PBEsol gives the band of the Si-O stretch of OH bonded to Si (mixed with the motion of the slab's own bonds; one mode per cell) at the reacting site before the step O-H* + SiMe3(OEt) → O-SiMe3* + EtOH on amorphous SiO2 with 4.1 OH/nm² (simulation cell of 1.5 nm²) (remark: not checked against measurements; one small patch, and a learned potential made the glass; less sure, as it couples to atoms that were held; rough, from few k-points) an IIR per cell (in-plane, x + y) of 81 km/mol. PBEsol predicts that the band of the antisymmetric C-H stretch of CH3 bonded to Si (the lower in wavenumber of 2 such; 2 modes per cell) at the reacting site after the step SiMe3(NMe2) → SiMe3* + NMe2* on pristine (0001) facet of alpha-Al2O3 (simulation cell of 1.4 nm²) (remark: not checked against measurements; the product may have lower forms; rough, from few k-points) has an IIR per cell (in-plane, x + y) of 34 km/mol. r2SCAN+rVV10 predicts that the band of the antisymmetric Si-H stretch of SiH2 bonded to I and N (one mode per cell) at the reacting site after the step N-H* + SiH2I2 → N-SiH2I* + HI on (0001) surface of β-Si3N4 bearing 6.0 NH2 and 6.0 NH per square nanometer (simulation cell of 1.5 nm²) (remark: not checked against measurements; the product may have lower forms) has an infrared band strength per cell for out-of-plane polarisation of 0.2 km/mol. PBEsol predicts that the band of the C-C stretch of CH bonded to two C and Hf (2 modes per cell) at the reacting site after the step Si-H* + HfCp(NMe2)3 → Si-Hf(C5H5)(NMe2)2* + HNMe2 on H-passivated Si(100)-2×1 surface made up of H–Si–Si–H dimers (simulation cell of 1.2 nm²) (remark: not checked against measurements; the product may have lower forms) has an infrared band strength per cell for out-of-plane polarisation of 0.4 km/mol. rev-vdW-DF2 gives the band of the bend of OH bonded to two Hf (the lower in wavenumber of 2 such; 3 modes per cell) at the reacting site before the step O-H* + HfI4 → O-HfI3* + HI on hydroxylated monoclinic HfO2(-111), with 2.3 terminal OH and 2.3 bridging OH per nm² (1.3 nm² cell) (remark: not checked against measurements) an infrared band strength per cell for out-of-plane polarisation of 94 km/mol. r2SCAN+rVV10 predicts that the band of the Si-N stretch of N bonded to three Al and Si (mixed with the skeletal bend at Al bonded to four N; one mode per cell) at the reacting site after the step SiMe3(NMe2) → SiMe3* + NMe2* on bare AlN(10-10) (simulation cell of 0.9 nm²) (remark: not checked against measurements; the product may have lower forms) has an infrared band strength per cell for out-of-plane polarisation of 51 km/mol. PBEsol gives the band of the twist of CH2 bonded to C and N (3 modes per cell) at the reacting site after the step Ge-H* + Hf(NEtMe)4 → Ge-Hf(NEtMe)3* + HNEtMe on H-passivated Ge(100)-2×1 surface made up of H–Ge–Ge–H dimers (simulation cell of 1.3 nm²) (remark: not checked against measurements; the product may have lower forms; rough, from few k-points) an IIR per cell (in-plane, x + y) of 10 km/mol. PBEsol gives the band of the bend of SiH bonded to three Ge (2 modes per cell) at the reacting site before the step Si-H* + SiMe3(NMe2) → Si-SiMe3* + HNMe2 on H-passivated Si0.5Ge0.5(100)-2×1 surface with one H atom per dimer atom (simulation cell of 1.2 nm²) (remark: not checked against measurements; one random arrangement of the alloy) an infrared band strength per cell for out-of-plane polarisation of 0.3 km/mol.